DFT results

Formula; Space group; Case; Method; Remark; Result
cubic AlAs; -; Nb substitutional on Al, 1 in 27; r²SCAN; -; "total spin magnetic moment of the cell 2 Bohr magnetons; maximum spin magnetic moment on a single atom 1.315 Bohr magnetons"
trirutile NiO6Ta2; -; Co substitutional on Ni, 1 in 4; PBEsol; -; "total spin magnetic moment of the cell 9 Bohr magnetons; maximum spin magnetic moment on a single atom 2.525 Bohr magnetons"
Br4KOOs; -; Sr substitutional on K in a sheet, 1 in 4; HSE06; doubtful: the cells may be in different spin or electronic states, so their differences needn't come from the stated change; total spin magnetic moment of the cell 0.000 Bohr magnetons
ReSTe; No. 119; Co substitutional on Re, 1 in 8; r2SCAN+rVV10; doubtful: the moment doesn't fit the electron count, so bands are partly filled on this k-mesh; "total spin magnetic moment of the cell 1.333 Bohr magnetons; maximum spin magnetic moment on a single atom 1.384 Bohr magnetons"
O4SnSr2; No. 64; Bi substitutional on Sn, 1 in 4; r2SCAN+rVV10; -; "total spin magnetic moment of the cell 1 Bohr magnetons; maximum spin magnetic moment on a single atom 0.193 Bohr magnetons"
Mg5O8Zn3; No. 10; Ag substitutional on Mg (site 3 of 3), 1 in 10; LDA; doubtful: the moment doesn't fit the electron count, so bands are partly filled on this k-mesh; "total spin magnetic moment of the cell 0.785 Bohr magnetons; maximum spin magnetic moment on a single atom 0.303 Bohr magnetons"
rhombohedral BiFeO3; No. 161; Sc substitutional on Fe, 1 in 8; LDA+U; -; "total spin magnetic moment of the cell 5.001 Bohr magnetons; maximum spin magnetic moment on a single atom 4.159 Bohr magnetons"
Ag2HgS2Se2Sn; No. 42; As substitutional on S, 25% As; LDA; doubtful; "total spin magnetic moment of the cell 0.000 Bohr magnetons; maximum spin magnetic moment on a single atom 0.000 Bohr magnetons"
MgPSe3; -; Bi substitutional on Se in a sheet, 1 in 24; LDA; -; "total spin magnetic moment of the cell 1 Bohr magnetons; maximum spin magnetic moment on a single atom 0.227 Bohr magnetons"
Al7As3P3Sb; No. 44; neutral P monovacancy (site 2 of 3), 28-atom cell; LDA; doubtful; "total spin magnetic moment of the cell 0.000 Bohr magnetons; maximum spin magnetic moment on a single atom 0.000 Bohr magnetons"
Al5GaN6; No. 156; neutral N monovacancy (site 6 of 6), 48-atom cell; PBEsol; doubtful; "total spin magnetic moment of the cell 0.188 Bohr magnetons; maximum spin magnetic moment on a single atom 0.011 Bohr magnetons"
Ag2CaF8Ge; No. 65; neutral F monovacancy (3-fold site), 24-atom cell; N12; doubtful; "total spin magnetic moment of the cell 0.000 Bohr magnetons; maximum spin magnetic moment on a single atom 0.000 Bohr magnetons"
BrF2Rb; No. 194; Te substitutional on Br, 1 in 8; TASK; -; "total spin magnetic moment of the cell 1 Bohr magnetons; maximum spin magnetic moment on a single atom 0.490 Bohr magnetons"
Cd2MgO8Zn5; No. 6; neutral Zn monovacancy (site 3 of 5), 32-atom cell; r2SCAN+D3(BJ)-ATM; -; "total spin magnetic moment of the cell 2 Bohr magnetons; maximum spin magnetic moment on a single atom 0.502 Bohr magnetons"
Ca2Cr2O5; Cm; Mg substituting for Cr (4-fold site), 1 in 8; r²SCAN; not the ground state; "total spin magnetic moment of the cell 20 Bohr magnetons; maximum spin magnetic moment on a single atom 2.517 Bohr magnetons"
Ba3MnO9Ti2; No. 164; neutral Ti monovacancy, 30-atom cell; r2SCAN+rVV10; doubtful: the moment doesn't fit the electron count, so bands are partly filled on this k-mesh; "total spin magnetic moment of the cell 6.367 Bohr magnetons; maximum spin magnetic moment on a single atom 2.549 Bohr magnetons"